When one impact of a neutral 25 eV F atom on clean (1̄11) surface of monoclinic HfO₂ (normal incidence, impact line 0.80 Å from an O atom 1.2 Å below the top and 1.59 Å from a Hf atom 1.2 Å below the top, slab at 0 K) is calculated with PBEsol on r2SCAN geometries (remark: not checked against measurements; one trajectory, not a mean), the lasting energy change of the relaxed slab holding the F and whatever left it, at rest, relative to the untouched slab and the free projectile is -1.65 eV. When one impact of a neutral 35 eV Ar atom on initially bare Si(100), with buckled dimers (p(2×2)), after adding 10.2 Cl per nm² (incident along the normal, aimed at a point 0.1 Å from the highest Si atom, on a line that passes 1.85 Å from Cl 1.0 Å above the top and 0.10 Å from Si at the top, slab at 0 K) is calculated with PBEsol on r2SCAN geometries (remark: not checked against measurements; one trajectory, not a mean), the post-impact energy of the relaxed slab and all species leaving it, kinetic energy excluded, with respect to the original slab and the isolated projectile is 1.55 eV. We ran RPBE on r2SCAN geometries on one impact of a neutral 25 eV O atom on rearranged form of bare β-Si3N4(0001) (incident along the normal, on a line that passes 1.78 Å from N 0.8 Å below the top and 0.46 Å from Si 1.9 Å below the top, slab at 0 K) (remark: not checked against measurements; one trajectory, not a mean) and found that its lasting energy change of the relaxed slab holding the O and whatever left it, at rest, relative to the untouched slab and the free projectile is -4.05 eV. When one impact of a neutral 50 eV Ar atom on F-covered α-cristobalite SiO₂(101) (4.9 F atoms/nm²) (polar angle 0°, aim 0.1 Å from highest Si, trajectory clearing F at 1.3 Å above the top by 0.72 Å and Si at 0.1 Å below the top by 0.10 Å, T_slab = 0 K) is calculated with r2SCAN+rVV10 on r2SCAN geometries (remark: not checked against measurements; one trajectory, not a mean), the post-impact energy of the relaxed slab and all species leaving it, kinetic energy excluded, with respect to the original slab and the isolated projectile is 4.31 eV.